DFT results

When the (11-20) surface of MgPbSnSe3 [P3m1] (8.3 Å film) is calculated with r²SCAN, the ionisation energy is 4.96 eV.
We ran HISS+SOC on a sheet of Tl2ZrBr6 [R-3] (2 layers) and found that its ionisation energy is 7.67 eV.
We ran rVV10 on a sheet of SnPtS3Se [Cm] (3 layers) (remark: doubtful) and found that its ionisation energy is 6.31 eV.
We ran optB88-vdW on the (100) surface of Sr2ZnPAs [Cmc21] (4.2 Å film) and found that its ionisation energy is 3.05 eV.
We ran optPBE-vdW on the (11$\bar{2}$0) face of BaSrZn$_2$SiSn [P3m1, #156] (8.9 Å film) and found that its ionisation energy is 3.53 eV.
When the (100) surface of RaAg2SnSe4 [I222] (10.5 Å film) is calculated with r²SCAN (remark: doubtful: the cells may differ in a second way, such as a distortion that only some of them made, so their differences needn't come from the stated change), the ionisation energy is 5.27 eV.
When the (110) surface of BaCuAs [I41md] (7.8 Å film) is calculated with rev-vdW-DF2, the ionisation energy is 3.60 eV.
We ran MS0 on a two-dimensional structure of ordered MoS$_{0.6}$Se$_{1.4}$ [Cm, #8] (1 layer) (remark: doubtful) and found that its ionisation energy is 5.69 eV.
When a two-dimensional structure of HfSn$_2$S$_6$ is calculated with TM, the ionisation energy is 6.95 eV.
When a sheet of In2Ga4Te5Se is calculated with HSE (remark: doubtful), the ionisation energy is 5.55 eV.
We ran r²SCAN on the (001) face of Ba$_4$Bi$_2$S [C2/m, #12] (8.4 Å film) and found that its ionisation energy is 2.97 eV.
When the (100) surface of CsCdInP2 [C2/m] (6.8 Å film) is calculated with rev-vdW-DF2, the ionisation energy is 3.59 eV.
When the (001) face of LuPO$_4$ [I4$_1$/a, #88] (11.0 Å film) is calculated with HLE16, the ionisation energy is 9.02 eV.
We ran r2SCAN+rVV10 on a sheet of CoAlCl6 [C2] (1 layer) and found that its ionisation energy is 7.53 eV.
We ran HSE on the (001) face of BaLa$_2$SnO$_6$ [P2$_1$/c, #14] (13.1 Å film) and found that its ionisation energy is 4.56 eV.
When the (100) face of MgAg$_2$GeS$_4$ [I$\bar{4}$, #82] (8.5 Å film) is calculated with HSE, the ionisation energy is 6.70 eV.
When the (110) face of Mg$_3$Pb$_4$Se$_7$ [C2/m, #12] (8.0 Å film) is calculated with vdW-DF2, the ionisation energy is 5.08 eV.
We ran HSE on the (100) face of YFeF$_6$ [C2/m, #12] (10.5 Å film) and found that its ionisation energy is 10.79 eV.
We ran PBEsol+U on the (100) face of AgZnVO$_4$ [I$\bar{4}$, #82] (7.6 Å film) and found that its ionisation energy is 6.70 eV.
We ran HSEsol on the (110) surface of LiCaCoH6 [F-43m] (9.4 Å film) and found that its ionisation energy is 6.52 eV.
When the (100) face of Na$_2$InGaSe$_4$ [I$\bar{4}$, #82] (16.8 Å film) is calculated with r²SCAN, the ionisation energy is 5.86 eV.
We ran HISS on the (11$\bar{2}$0) face of ordered Cd$_{0.25}$Zn$_{0.75}$Te [R3m, #160] (6.5 Å film) and found that its ionisation energy is 6.00 eV.
We ran GGA-PBEsol on a two-dimensional structure of SnPt$_2$O$_6$ [C2/m, #12] (1 layer) and found that its ionisation energy is 6.83 eV.
When the (100) face of Ag$_2$CdSiS$_4$ [I$\bar{4}$2m, #121] (11.0 Å film) is calculated with HSE12, the ionisation energy is 6.99 eV.